Simulation summary

crystal	symmetry	system	method	remark	result
titanium nitride (TiN)	#225	suspended (100)-oriented film, 1.48 nm in thickness,, 7-layer slab	RPBE on rescaled r²SCAN geometries	this method missed its lab check on elements' work functions	WF 2.72 eV
free-standing monolayer 1T-TiS2 with one S vacancy in the upper face	-	in-plane supercell, number of atoms = 47	r²SCAN+rVV10	-	work function (upper face) 5.68 eV
an adlayer of HCOO on Mo(321)	-	1.11 nm² cell	rev-vdW-DF2	at best metastable in rev-vdW-DF2; a forced packing, past saturation	work function at a coverage of 13.5 per nm² 5.91 eV; average net Bader charge on each adsorbate at 13.5 nm^-2 -0.79 e
0.25 ML O(hcp)-(2×2)/Ru(0001) + 15.9 Cl(ads) per nm²	-	cell area 1.01 nm²	rev-vdW-DF2//r²SCAN+rVV10	a rebuilt layer, which a real surface needn't reach; r2SCAN+rVV10 missed its lab check on level shifts	φ 5.93 eV; work function change relative to the unmodified surface 0.49 eV
O/Cu(110) with 22.3 O atoms nm⁻² adsorbed on the originally clean surface	-	cell area 0.72 nm²	RPBE//r²SCAN+rVV10	a rebuilt layer, which a real surface needn't reach; r2SCAN+rVV10 missed its lab check on level shifts; r2SCAN+rVV10's magnetism here may be an artefact	φ 5.07 eV; work function change relative to the unmodified surface 0.77 eV
IrAl	Pm-3m	free-standing 1.06 nm thick (110) film, 5 atomic layers, with 7.9 O atoms/nm² adsorbed in an ordered layer on the top face	RPBE on rescaled r²SCAN geometries	this method missed its lab check on elements' work functions	work function Φ averaged over both faces 5.28 eV
molybdenum phosphide (MoP)	#187	freestanding [10-10]-oriented nanowire, 0.92 nm in diameter,, modeled as a periodic Mo13P13 cell of 26 atoms	PBEsol on rescaled r²SCAN geometries	this method missed its lab check on elements' work functions	WF 4.36 eV
OH(ads) on CoAl(110), mixed Al–Co termination	-	A = 0.91 nm²	rev-vdW-DF2	the surface itself rearranges; the program warned about an electronic state	work function at a coverage of 13.2 per nm² 2.65 eV; average net Bader charge on each adsorbate at 13.2 nm^-2 -0.85 e
an adlayer of atomic F on Si/Ti-terminated C54-TiSi2(131) (axes a < b < c)	-	1.11 nm² cell	rev-vdW-DF2	the surface itself rearranges; at best metastable in rev-vdW-DF2	work function at a coverage of 16.3 per nm² 5.98 eV; average net Bader charge on each adsorbate at 16.3 nm^-2 -0.82 e
an adlayer of CH3C on Ru/Si-terminated CsCl-type RuSi(110)	-	0.97 nm² cell	rev-vdW-DF2	-	work function at a coverage of 1.0 per nm² 4.85 eV; average net Bader charge on each adsorbate at 1.0 nm^-2 -0.95 e; work function at a coverage of 2.1 per nm² 4.59 eV; average net Bader charge on each adsorbate at 2.1 nm^-2 -0.96 e; work function at a coverage of 3.1 per nm² 4.40 eV; average net Bader charge on each adsorbate at 3.1 nm^-2 -0.99 e
single Na atom on free-standing graphene with a six-atom vacancy (one ring removed) whose 6 edge atoms are substituted by O	-	as adsorbed, periodic sheet model with 66 atoms	r²SCAN+rVV10	-	work function of the atom-bearing side 3.06 eV
coherently strained Mo on Zn(0001)	-	film thickness of 3 monolayers	r²SCAN+rVV10	-	work function (WF) 5.57 eV; shortest adlayer–Zn(substrate) interatomic distance, first adlayer 2.81 angstrom; first-layer Bader charge per atom 0.05 e; magnitude of the Hirshfeld spin population N↑ − N↓ per atom in the top layer 0.00 Bohr magnetons; first moment of the top layer's d-projected DOS relative to E_F -0.09 eV